First-principles data

Boltzmann equation in r2SCAN+rVV10 gives Cu2ZnSnTe2Se2 (#5) (remark: without scattering by electrons) a κph anisotropy ratio (max/min, 300 K, r2SCAN-BTE) of 1.11, a lowest principal lattice thermal conductivity at 300 K from the phonon Boltzmann equation with r2SCAN force constants of 6.50 W/m·K and a direction-averaged lattice contribution to the thermal conductivity at 300 K from Boltzmann transport theory at the r2SCAN level of 6.95 W/m·K.
r2SCAN+rVV10 gives In2BrCl2 (P4/mmm) a formation energy per atom of -0.95 eV/atom.
r2SCAN+rVV10 predicts that the (0001) surface of Bi2PTe3Br3 (#157) has an E_surf of 0.17 J m⁻².
r2SCAN+U gives Mn2PtO6 (Pbcn) a net magnetization of 0.00 Bohr magnetons per atom.
r²SCAN gives the (010) surface of Y3Pt3InSb2 (#44) an E_surf of 1.07 J m⁻².
linear response in r2SCAN predicts that CoNiGe4 (#123) (spin-orbit: if heavy) has a λe-ph of 0.32.
r2SCAN+D4 predicts that Nb4C3Cl2 (#164) has a crystal density of 6.31 g/cm3, a formation energy ΔEcp relative to the most competing phases of 18 meV per atom and a density of states at the Fermi level of 0.33 per eV per atom.
r²SCAN gives MgHf4TiCo5Sb5Te (#156) a formation energy per atom of -0.64 eV/atom.
r2SCAN with independent particles and HSE06's gap predicts that SrHgB2O5 (P-1) (gap: HSE06, wavelength: 589, thickness: 500) has a polarization anisotropy of the absorption onset of 0.58 eV, an optical absorption coefficient α at 589 nm of 0.00 per μm, a theoretical maximum solar cell efficiency for a film 500 nm thick of 0.0 %, a high-frequency dielectric constant ε∞ in the independent-particle approximation of 3.05 and an Abbe number Vd of 40.4.
r²SCAN predicts that Ti5Ge2Si (#140) has an incompressibility of 145 GPa.
r2SCAN+rVV10 gives the (110) surface of Au3AsS3 (#215) (remark: may be polar) an E_surf of 0.47 J m⁻².
r2SCAN+U predicts that Sr2CoSbO6 (#2) has a formation energy per atom of -2.29 eV/atom.
r²SCAN predicts that the (101) surface of PdAgAu2 (P4/mmm) has a work function Φ of 4.82 eV.
r²SCAN gives the (102) surface of MgSb2Se4 (#62) an E_surf of 0.21 J m⁻².
r2SCAN with the coupling to phonons predicts that Nb12RhGe3 (#202) (spin-orbit: if heavy) has a Sommerfeld coefficient γ (r2SCAN, SOC-corrected where applicable) of 70.51 mJ/(mol K²).
r²SCAN gives CaMgSnO4 (#14) a net magnetization of 0.00 Bohr magnetons per atom.
r2SCANh gives Sm4Si2O7Se3 (I41/amd) (remark: 4f moments left out) a net magnetization of 0.00 Bohr magnetons per atom.
r²SCAN gives Pd5TlTe2 (I4/mmm) a ρ(300 K) for 8 nm × 8 nm wire from r2SCAN of 47.6 μΩ-cm.
r2SCAN+rVV10 predicts that the (010) surface of IST (#71) has a work function Φ of 4.35 eV.
r2SCAN+U gives BaCu30O16 (C222) a crystal density of 6.00 g/cm3 and a formation energy ΔEcp relative to the most competing phases of 14 meV per atom.
r²SCAN predicts that Ru3O8 (#51) has a shear modulus of 99 GPa and an E-modulus of 253 GPa.
phonons at Γ and the response to a field (r2SCAN) predicts that rock-salt lanthanum phosphide (#225) (temperature: 900, bands: hse06, carriers: electrons, doping: 19) has an AMSET input static dielectric constant ε0 of 56.3 and an effective polar optical phonon energy of 33 meV.
r²SCAN predicts that BiScS3 (#11) has a cell volume per atom of 26.1 Å³/atom.
r²SCAN predicts that Co3Ni3CuSi14 (#146) has a net magnetization of 0.00 Bohr magnetons per atom.
r²SCAN gives the (10-12) surface of ZrTa2B6 (#191) a work function Φ of 4.12 eV.
r²SCAN gives the (110) surface of scandium tellurate (#136) an ionisation energy of 7.61 eV.
r2SCAN+rVV10 predicts that BaGe2Te5 (#1) has a cell volume per atom of 34.5 Å³/atom.
r2SCAN+U gives CaCrP2O7 (#2) a shear modulus of 37 GPa and an E-modulus of 93 GPa.
r2SCAN+rVV10 gives NH4In8(PH4)I10 (#81) a shear modulus of 6 GPa and an E-modulus of 16 GPa.
r2SCAN+rVV10 gives the (01-18) surface of NaSc3S4 (#166) an E_surf of 0.69 J m⁻².
r2SCAN+rVV10 gives Hf4NbRhBi2 (#140) a cell volume per atom of 20.9 Å³/atom.
r2SCAN+rVV10 predicts that KAcS2 (Fd-3m) has a formation energy per atom of -2.19 eV/atom.